Calculated properties

Al-site Sn (12-fold site) in Pt$_{3}$Zn$_{3}$Al$_{2}$ (Pm) (1 in 8) was studied in LDA (remark: doubtful: it includes the strain energy of another functional's geometry), where its substitution energy E$_{sub}$ equals 2.0 eV.
Within GGA-PBE, Ge-site Sb in Si$_{4}$GeC$_{3}$ (Cmm2) (under -3% of biaxial strain in the (110) plane (on the ordered crystal's own axes), 1 in 4) (remark: doubtful) is found to have a substitution energy E$_{sub}$ of 1.6 eV.
Al substituting for Sn in Ge3Sn3N8 (R-3m) (1 in 6) was studied in LDA (remark: doubtful: it includes the strain energy of another functional's geometry), where its substitution energy E$_{sub}$ equals -2.1 eV.
Within r²SCAN, In-site Hg in indium sulphide (In$_{2}$S$_{3}$) (R$\bar{3}$c) (1 in 12) (remark: doubtful: it includes the strain energy of another functional's geometry) is found to have a substitution energy E$_{sub}$ of 2.8 eV.
Within LDA, Cd-site Ca in beta-CdH$_{2}$O$_{2}$ (1 in 9) (remark: doubtful: it includes the strain energy of another functional's geometry) is found to have a substitution energy E$_{sub}$ of -4.5 eV.
Ag substituting for Mg (site 2 of 2) in Mg4ZnO5 (R-3m) (1 in 16) was studied in SevenNet-0 (machine-learned potential), where its substitution energy E$_{sub}$ equals 5.8 eV.
Within GGA-PBEsol, Al-site Si in CoCuAl$_{2}$ (P4/mmm) (1 in 16) (remark: doubtful: the cells may be in different spin or electronic states, so their differences needn't come from the stated change) is found to have a substitution energy E$_{sub}$ of 0.2 eV.
S-site P (next to 1 Cd and 3 Mg) in Cd$_{2}$MgS$_{3}$ (P3m1) (1 in 12) was studied in GGA-PBEsol, where its substitution energy E$_{sub}$ equals 3.2 eV.
Within r²SCAN+D3(BJ), Te-site Br in TlGaSeTe (R3m) (1 in 7) is found to have a substitution energy E$_{sub}$ of 0.6 eV.
S substituting for As in Al2PAs (R3m) (1 in 7) was studied in PBE+D3 (remark: doubtful: it includes the strain energy of another functional's geometry), where its substitution energy E$_{sub}$ equals -0.3 eV.
Ga-site Si in ordered Al$_{0.25}$Ga$_{0.75}$P (P$\bar{4}$3m) (1 in 12) was studied in LDA, where its substitution energy E$_{sub}$ equals 1.3 eV.
Hf-site Zr in ordered Hf$_{0.2}$Ti$_{0.8}$N (R$\bar{3}$m) (1 in 4) was studied in GGA-PBEsol, where its substitution energy E$_{sub}$ equals 0.0 eV.
Within r²SCAN, Ti substituting for V (6-fold site) in V3B2 (P4/mbm) (1 in 18) is found to have a substitution energy E$_{sub}$ of 0.4 eV.
Within MACE-MPA-0 (machine-learned potential), Al-site Mg in zinc-blende aluminium nitride (1 in 16) is found to have a substitution energy E$_{sub}$ of 1.9 eV.
Within LDA, Ta-site Mo in ordered Ta$_{0.25}$Nb$_{0.75}$N (P$\bar{6}$m2) (1 in 4) (remark: doubtful: it includes the strain energy of another functional's geometry) is found to have a substitution energy E$_{sub}$ of 1.2 eV.
Ge substituting for Al (next to 1 Cu and 6 Pt) in Pt3CuAl4 (R3) (1 in 16) was studied in GGA-PBE (remark: doubtful: it includes the strain energy of another functional's geometry), where its substitution energy E$_{sub}$ equals 1.8 eV.
Within rev-vdW-DF2, As substituting for Te (next to 3 Ti) in TiMoSe2Te2 (P3m1) (1 in 8) is found to have a substitution energy E$_{sub}$ of 0.9 eV.
Substitutional Ag in metallic lithium (Li) (P$\bar{3}$m1) (1 in 72) was studied in GGA-PBEsol, where its substitution energy E$_{sub}$ equals -0.4 eV.
Within MACE-MPA-0 (machine-learned potential), Co-site Pt (site 2 of 2) in MgCo$_{2}$ (P6$_{3}$/mmc) (1 in 24) is found to have a substitution energy E$_{sub}$ of -1.1 eV.
Within GGA-PBE, N-site O in molybdenum mononitride (MoN) (P6$_{3}$/mmc) (1 in 16) (remark: doubtful: it includes the strain energy of another functional's geometry) is found to have a substitution energy E$_{sub}$ of -0.3 eV.
Al-site Fe in NaAlSi (P4/nmm) (under +0.75% of biaxial strain in the (001) plane, 1 in 8) was studied in PET-OMat-S (machine-learned potential), where its substitution energy E$_{sub}$ equals 0.5 eV.
Al substituting for Ge in beta-Ge3N4 (P63/m) (1 in 12) was studied in vdW-DF-cx (remark: doubtful: it includes the strain energy of another functional's geometry), where its substitution energy E$_{sub}$ equals -1.6 eV.
Within optB88-vdW, Sb substituting for Ge (site 6 of 9) in Ge3Si (P3m1) (1 in 27) (remark: doubtful: it includes the strain energy of another functional's geometry) is found to have a substitution energy E$_{sub}$ of 0.9 eV.
Sb-site Ga in Ti$_{4}$Sb$_{3}$ (I$\bar{4}$3d) (1 in 12) was studied in PET-OMat-S (machine-learned potential), where its substitution energy E$_{sub}$ equals 0.2 eV.
Within SevenNet-l3i5 (machine-learned potential), W-site Bi (site 2 of 2) in W$_{2}$Mo$_{2}$SSe$_{7}$ (P3m1) (1 in 6) (remark: doubtful: it includes the strain energy of another functional's geometry) is found to have a substitution energy E$_{sub}$ of 3.4 eV.
Within PET-OMat-S (machine-learned potential), substitutional Au in hcp copper (1 in 36) is found to have a substitution energy E$_{sub}$ of 0.0 eV.
Y-site Zr in AlB2-type yttrium diboride (1 in 8) was studied in LAK (remark: doubtful: it includes the strain energy of another functional's geometry), where its substitution energy E$_{sub}$ equals -1.1 eV.
In substituting for Sn in Hf2SnTe6 (P-3m1) (1 in 4) was studied in optB88-vdW (remark: doubtful: it includes the strain energy of another functional's geometry), where its substitution energy E$_{sub}$ equals -0.2 eV.
C-site N (site 1 of 4) in ordered Ge$_{0.25}$Si$_{0.75}$C (P3m1) (1 in 16) was studied in LDA (remark: doubtful: it includes the strain energy of another functional's geometry), where its substitution energy E$_{sub}$ equals -0.5 eV.
Substitutional Sn in α-elemental thallium (1 in 36) was studied in r²SCAN (remark: doubtful: it includes the strain energy of another functional's geometry), where its substitution energy E$_{sub}$ equals 0.2 eV.
Within GGA-PBEsol, In-site Cd (site 1 of 2) in AgCuIn$_{2}$Te$_{4}$ (I$\bar{4}$) (1 in 8) (remark: doubtful: it includes the strain energy of another functional's geometry) is found to have a substitution energy E$_{sub}$ of 0.3 eV.
Sn-site In (next to 3 Ge and 1 Si) in Sn$_{2}$SiGe$_{3}$ (P3m1) (1 in 8) was studied in r²SCAN, where its substitution energy E$_{sub}$ equals 0.3 eV.